Calculated properties

With HSE06, we obtain for trigonal SrMgAu₂Ge₂ [P3̄m1] (remark: doubtful: it includes the strain energy of another functional's geometry) a formation energy of -0.50 eV/atom.
Calculations on monoclinic BaGeS₂ [Pm] with r2SCAN yield a formation energy of -1.38 eV/atom.
With r2SCAN+rVV10, we obtain for rhombohedral Bi₃AsTe₆ [R3m] (remark: doubtful: it includes the strain energy of another functional's geometry) a formation energy of -0.18 eV/atom.
Calculations on monoclinic GaAlIn₂Sb₄ [Cm] with SevenNet-0 (machine-learned potential) yield a formation energy of -0.14 eV/atom.
Calculations on InTaO4 [C2/m] with r2SCAN yield a formation energy of -2.58 eV/atom.
With r2SCAN+rVV10, we obtain for tetragonal ZrCo₂P₂ [I4/mmm] a formation energy of -0.95 eV/atom.
Calculations on orthorhombic TaMo₇ [Cmmm] with LDA (remark: doubtful: it includes the strain energy of another functional's geometry) yield a formation energy of -0.04 eV/atom.
With PBEsol, we obtain for trigonal Ba₃PbTa₂O₉ [P3̄m1] a formation energy of -2.78 eV/atom.
With rSCAN, we obtain for B12SiC [R3m] (remark: doubtful: it includes the strain energy of another functional's geometry) a formation energy of -0.01 eV/atom.
Calculations on half-Heusler TiCoAs with LDA yield a formation energy of -0.97 eV/atom.
With r2SCAN+SOC, we obtain for tetragonal CaLaRu₂Sn₂ [P4mm] a formation energy of -0.53 eV/atom.
With mBEEF, we obtain for orthorhombic Ga₃Al₂P₃Sb₂ [Imm2] (remark: doubtful: it includes the strain energy of another functional's geometry) a formation energy of -0.40 eV/atom.
Calculations on monoclinic Ba₂CN₂I₂ [C2/m] with r2SCAN yield a formation energy of -1.54 eV/atom.
Calculations on monoclinic Pb₂SiGe₃ [Cm] with PET-OMAD-S (machine-learned potential) yield a formation energy of 0.22 eV/atom.
With PBEsol, we obtain for hexagonal In₃N₂As [P6₃mc] a formation energy of 0.12 eV/atom.
Calculations on rhombohedral Zr₂PdAl₃ [R3̄m] with r2SCAN yield a formation energy of -0.75 eV/atom.
With PET-OMat-S (machine-learned potential), we obtain for tetragonal Sr₂Ag [I4/mcm] a formation energy of -0.21 eV/atom.
With PET-MAD-S 1.6 (machine-learned potential), we obtain for tetragonal NaGaS₂ [I4̄2d] a formation energy of -1.16 eV/atom.
Calculations on orthorhombic TaNbGe [Fmmm] with SevenNet-l3i5 (machine-learned potential) yield a formation energy of -0.37 eV/atom.
Calculations on hexagonal MgZr₂C [P6₃/mmc] with revTPSS yield a formation energy of -0.56 eV/atom.
With PET-OMAD-S (machine-learned potential), we obtain for orthorhombic Cd₃BeSeTe₃ [Pmm2] a formation energy of -0.40 eV/atom.
With vdW-DF2, we obtain for trigonal LuSnSbO₆ [P312] a formation energy of -2.30 eV/atom.
Calculations on tetragonal YAuOSe [P4/nmm] with r2SCAN yield a formation energy of -2.04 eV/atom.
Calculations on cubic TiNiPtAl [F4̄3m] with PET-OMat-S (machine-learned potential) yield a formation energy of -0.80 eV/atom.
Calculations on orthorhombic CdPb₄S₅ [Immm] with PBEsol yield a formation energy of -0.55 eV/atom.
With r2SCAN+SOC, we obtain for monoclinic Pb₃Sn₃Se₂Te₄ [C2/m] a formation energy of -0.37 eV/atom.
Calculations on monoclinic NaZrAsO₅ [C2/c] with AM05 yield a formation energy of -2.17 eV/atom.
Calculations on monoclinic CdHgZnSe₃ [Cm] with r2SCAN yield a formation energy of -0.59 eV/atom.
Calculations on tetragonal CaTiV₂O₈ [I4̄m2] with PBEsol yield a formation energy of -2.66 eV/atom.
With mBEEF, we obtain for hexagonal HfNbCN [P6̄m2] (remark: doubtful: it includes the strain energy of another functional's geometry) a formation energy of -1.11 eV/atom.
Calculations on MnTiF6 [P-1] with HSE06 (remark: doubtful: it includes the strain energy of another functional's geometry) yield a formation energy of -3.38 eV/atom.
Calculations on tetragonal MgY₂SiO₆ [I4/m] with r2SCAN yield a formation energy of -3.46 eV/atom.